Q: What does PBE0 give for a Si-on-Hf substitution next to an O vacancy defect in monoclinic HfO2 in P2_1/c?
A: The binding energy for Si_Hf^{0} + Vac_O^{+2} → (Si_Hf-Vac_O)^{+2} (energy cost of separating the pair) is 1.20 eV, the binding energy for Si_Hf^{0} + Vac_O^{0} → (Si_Hf-Vac_O)^{0} (energy cost of separating the pair) is 0.82 eV and the binding energy for Si_Hf^{-1} + Vac_O^{0} → (Si_Hf-Vac_O)^{-1} (energy cost of separating the pair) is 0.99 eV.